First-principles data

Crystal, Case, Theory, Remark, Result
non-crystalline Ge35Sb25S40, -, r2SCAN+rVV10, a learned potential made the glass; this method failed its lab check; its conductivities tend to be low, AF thermal conductivity at room temperature 0.183 W/(m K); thermal diffusivity D at room temperature 0.126 mm²/s
non-crystalline Si8Se78Te14, -, r2SCAN, a learned potential made the glass, ε(0) 11.239
amorphous Ga36Sn35Zn29 oxide, -, r2SCAN with HSE06's shift, a learned potential made the glass, n (λ = 633 nm) 1.998
non-crystalline La0.56Y0.44O0.982N0.345, -, r2SCAN, a learned potential made the glass, ε(0) 23.964
non-crystalline 72Al2O3-28Ta2O5 (mol%), -, r2SCAN+rVV10, a learned potential made the glass, "constant-volume specific heat (harmonic approximation, 500 K) 0.596 J/(g K); constant-volume specific heat (harmonic approximation, 600 K) 0.625 J/(g K)"
non-crystalline As29Si22Ge19Se30, -, r2SCAN+rVV10, a learned potential made the glass; its conductivities tend to be high, Cahill-Pohl lower limit to the thermal conductivity at room temperature 0.45 W/(m K); high-T Cahill-Watson-Pohl minimum thermal conductivity 0.46 W/(m K); compressional wave velocity 3.33 km/s; transverse sound velocity 1.94 km/s
non-crystalline Hf18.18Si18.18N18.18O45.45, "interstitial F (F(i)), site-to-site average", r2SCAN, the same calculation in HSE06 failed its lab check in oxides; a learned potential made the glass, (0/-1) defect level above the top of the valence band 0.30 eV
non-crystalline Si43C21N27H9 (mass density 2.811 g cm⁻³), -, r2SCAN+rVV10, a learned potential made the glass; this method failed its lab check; its conductivities tend to be low, "thermal conductivity (Allen-Feldman, 100 K) 0.513 W/(m K); thermal conductivity (Allen-Feldman, 150 K) 0.825 W/(m K); thermal conductivity (Allen-Feldman, 200 K) 1.06 W/(m K); thermal conductivity (Allen-Feldman, 250 K) 1.23 W/(m K); thermal conductivity (Allen-Feldman, 400 K) 1.51 W/(m K); thermal conductivity (Allen-Feldman, 500 K) 1.60 W/(m K)"
non-crystalline Si33.33O66.67, substitutional Lu impurity at the Si site (Lu(Si)), HSE06, this method failed its lab check; a learned potential made the glass; HSE06 spreads holes too much in silica, "σ[ε(0/-1)] over sites, level referenced to the VBM 0.31 eV"
amorphous B58Si27Al15 oxide, -, r2SCAN+rVV10, a learned potential made the glass, average Al Born effective charge Z* 2.73 e; average B Born effective charge Z* 2.22 e; average O Born effective charge Z* -1.57 e; average Si Born effective charge Z* 3.24 e
amorphous Zr83Hf10Al7 oxide, -, r2SCAN+rVV10, a learned potential made the glass, "constant-volume specific heat (harmonic approximation, 100 K) 0.166 J/(g K); constant-volume specific heat (harmonic approximation, 150 K) 0.264 J/(g K); constant-volume specific heat (harmonic approximation, 200 K) 0.341 J/(g K); constant-volume specific heat (harmonic approximation, 250 K) 0.397 J/(g K); constant-volume specific heat (harmonic approximation, 300 K) 0.438 J/(g K); constant-volume specific heat (harmonic approximation, 400 K) 0.490 J/(g K)"
amorphous Zr63Si29Y8 oxide, -, r2SCAN+rVV10, a learned potential made the glass, "constant-volume specific heat (harmonic approximation, 100 K) 0.192 J/(g K); constant-volume specific heat (harmonic approximation, 150 K) 0.301 J/(g K); constant-volume specific heat (harmonic approximation, 200 K) 0.388 J/(g K); constant-volume specific heat (harmonic approximation, 250 K) 0.453 J/(g K); constant-volume specific heat (harmonic approximation, 300 K) 0.503 J/(g K); constant-volume specific heat (harmonic approximation, 400 K) 0.571 J/(g K)"
amorphous In3SbTe2, -, r2SCAN+rVV10, a learned potential made the glass, mass density 6.22 g/cm3
non-crystalline 66.7Ta2O5-33.3GeO2 (mol%), -, r2SCAN+rVV10, a learned potential made the glass; this method failed its lab check; its conductivities tend to be low, AF thermal conductivity at room temperature 0.657 W/(m K); thermal diffusivity D at room temperature 0.304 mm²/s
non-crystalline 62.1ZnO-24.2In2O3-13.7SnO2 (mol%), -, r2SCAN+rVV10, a learned potential made the glass, Cahill-Pohl lower limit to the thermal conductivity at room temperature 0.91 W/(m K); high-T Cahill-Watson-Pohl minimum thermal conductivity 1.0 W/(m K); compressional wave velocity 5.01 km/s; transverse sound velocity 2.49 km/s
amorphous Si60B21Al19 oxide, -, r2SCAN+rVV10, a learned potential made the glass; the cells have voids, average Al Born effective charge Z* 2.70 e; average B Born effective charge Z* 2.21 e; average O Born effective charge Z* -1.61 e; average Si Born effective charge Z* 3.17 e
amorphous Ta68Al25Zr7 oxide, -, r2SCAN+rVV10, a learned potential made the glass; this method failed its lab check; its conductivities tend to be low, "thermal conductivity (Allen-Feldman, 100 K) 0.357 W/(m K); thermal conductivity (Allen-Feldman, 150 K) 0.489 W/(m K); thermal conductivity (Allen-Feldman, 200 K) 0.586 W/(m K); thermal conductivity (Allen-Feldman, 250 K) 0.658 W/(m K); thermal conductivity (Allen-Feldman, 400 K) 0.783 W/(m K); thermal conductivity (Allen-Feldman, 500 K) 0.826 W/(m K)"
non-crystalline 26.4In2O3-50SnO2-12.5Al2O3-11.1HfO2 (mol%), -, r2SCAN+rVV10, a learned potential made the glass, Cahill-Pohl lower limit to the thermal conductivity at room temperature 1.0 W/(m K); high-T Cahill-Watson-Pohl minimum thermal conductivity 1.2 W/(m K); compressional wave velocity 5.55 km/s; transverse sound velocity 2.87 km/s
non-crystalline 75HfO2-25MgO (mol%), -, r2SCAN+rVV10, a learned potential made the glass, average Hf Born effective charge Z* 4.86 e; average Mg Born effective charge Z* 2.16 e; average O Born effective charge Z* -2.39 e
amorphous Ge50S25Se25, -, r2SCAN+rVV10, a learned potential made the glass, "constant-volume specific heat (harmonic approximation, 100 K) 0.245 J/(g K); constant-volume specific heat (harmonic approximation, 150 K) 0.304 J/(g K); constant-volume specific heat (harmonic approximation, 200 K) 0.335 J/(g K); constant-volume specific heat (harmonic approximation, 250 K) 0.352 J/(g K); constant-volume specific heat (harmonic approximation, 300 K) 0.363 J/(g K); constant-volume specific heat (harmonic approximation, 400 K) 0.374 J/(g K)"
non-crystalline 60La2O3-40Ta2O5 (mol%), -, r2SCAN+rVV10, a learned potential made the glass, average La Born effective charge Z* 4.25 e; average O Born effective charge Z* -2.46 e; average Ta Born effective charge Z* 5.39 e
non-crystalline 69In2O3-21Ga2O3-10Al2O3 (mol%), -, r2SCAN+rVV10, a learned potential made the glass; this method failed its lab check; its conductivities tend to be low, "thermal conductivity (Allen-Feldman, 600 K) 0.856 W/(m K)"
amorphous Y2O3, "Cl on O's site, mean over sites", r2SCAN, the same calculation in HSE06 failed its lab check; a learned potential made the glass, (+1/0) defect level above the top of the valence band 3.77 eV; (0/-1) defect level above the top of the valence band 3.84 eV; (+1/-1) defect level above the top of the valence band 3.80 eV
amorphous Ta31Ti31Bi17Te21 oxide, -, r2SCAN+rVV10, a learned potential made the glass, mass density 6.43 g/cm3